## α-cristobalite SiO2(101) with 4.9 single silanols per nm², reaction O-BBr2* + H2O → O-BBr(OH)* + HBr (co-reactant's ligand exchange; following O-H* + BBr3 → O-BBr2* + HBr; the grafted B is bonded to one O of the surface), 1.63 nm² cell
rev-vdW-DF2//r2SCAN+rVV10 results
remark: r2SCAN+rVV10 missed its lab check on barriers
barrier height ΔE‡ referenced to the adsorbed reactant state: 0.40 eV
E_TS relative to the separated reactants: -0.66 eV
reverse barrier from the adsorbed products: 0.28 eV
overall energy barrier including desorption (largest rise from any state to a subsequent one): 0.50 eV